CrGeNbO6 (space group P42nm) by r2SCAN+U shifted to the HSE06 gap -> long-wavelength index of refraction 2.20, high-frequency dielectric constant ε∞ 4.86, refractive index n (λ = 589 nm) 2.27, long-wavelength Δn 0.142, birefringence at 589 nm 0.149, constringence 24
Cl6 Cs2 Li1 Sb1 (space group Fm-3m) by r2SCAN+rVV10 shifted to the HSE06 gap -> direct optical absorption onset E_onset at 10 μm⁻¹ 4.18 eV, coefficient of direct absorption for 589 nm light 0.00 per μm, η_max of an ideal 0.5 μm thick solar cell (direct transitions only) 0.0 %
Co2 Cr1 O24 P6 V3 (space group P1) by r2SCAN+U -> electron DOS effective mass 8.0 m₀, 300 K effective density of conduction-band states NC 5.7e+20 cm^-3, energy distance to the next-lowest conduction band with the same spin orientation 0.03 eV, spin splitting between the conduction band edges 0.99 eV, hole eff. mass 11 m₀, hole DOS mass mdh 7.6 m₀
Cu1 Ga1 La2 S5 (space group Cmc21) by r²SCAN -> electron DOS effective mass 1.7 m₀, 300 K effective density of conduction-band states NC 5.6e+19 cm^-3, gap to the next-higher conduction band 0.16 eV, hole eff. mass 1.4 m₀, hole DOS mass mdh 2.1 m₀, Nv at 300 K 7.6e+19 cm^-3
Al1 Sb4 Sn1 Zr10 (space group I422) by r²SCAN -> C11 223 GPa, C12 92.1 GPa, C13 61.3 GPa, C33 189 GPa, C44 41.6 GPa, C66 80.1 GPa
Cr1 O12 Rb2 Te3 (space group R-3m) by r²SCAN -> Rb 4p PDOS per atom integrated over occupied states 6.0, mean energy of the filled rubidium 4p states measured from the valence band edge -9.28 eV, Cr 3d PDOS per atom integrated over occupied states 3.9, mean energy of the filled chromium 3d states measured from the valence band edge -3.10 eV, Te 5s PDOS per atom integrated over occupied states 0.7, mean energy of the filled tellurium 5s states measured from the valence band edge -10.74 eV
Mg1 Sn6 Sr1 (space group Amm2) by r²SCAN -> hyperbolic spectral bandwidth Δ(ħω) 0.00 eV, average interband ε₂ between 800 and 2500 nm 62
Pb2TeI2 (space group P-3m1) by r2SCAN+rVV10 shifted to the HSE06 gap -> long-wavelength index of refraction 3.06, high-frequency dielectric constant ε∞ 9.33, refractive index n (λ = 589 nm) 3.64, long-wavelength Δn 0.077, birefringence at 589 nm 0.171, direct optical absorption onset E_onset at 1 μm⁻¹ 2.39 eV
LaYRh (space group P21/c) by r²SCAN -> electric field gradient Vzz at Rh -6.38 ×10²¹ V/m², η of the EFG at Rh 0.45
Am2 I5 (space group P21/m) by r2SCAN+rVV10 -> μ0M 0.54 T, DOS spin polarization at EF 100 %
C13H18N2OS (space group Cc) by HSE06 -> theoretical band gap 4.2 eV
F6 Np1 Rb3 (space group P21/c) by r2SCAN+U -> average volume per atom 22 Å³ per atom